Calculated properties

crystal & symmetry & method & mean atomic volume [Å³ per atom] \\
\hline
Rh₃IrPt₂ & No. 123 & r2SCAN meta-GGA & 14.3 \\
KZnGaBr4 & P21/m & r2SCAN+rVV10 & 30.4 \\
skutterudite Sn₃Ir₂S₃ & - & r2SCAN meta-GGA & 21.0 \\
CaPd₄Ag & No. 216 & r2SCAN meta-GGA & 17.6 \\
La2Pd3Ge4Si & P-4m2 & r2SCAN meta-GGA & 19.5 \\
MgGa₈ & No. 139 & r2SCAN meta-GGA & 17.9 \\
Y3AuGa3Ge2 & P-62m & r2SCAN meta-GGA & 20.4 \\
FrRb₅F₆ & No. 12 & r2SCAN meta-GGA & 23.5 \\